| formula | symmetry | method | computed minimum direct band gap [eV] | computed band gap with SOC [eV] |
|---|---|---|---|---|
| C4H20B20Te4 | P-1 | r2SCAN+rVV10 | 2.55 | 2.45 |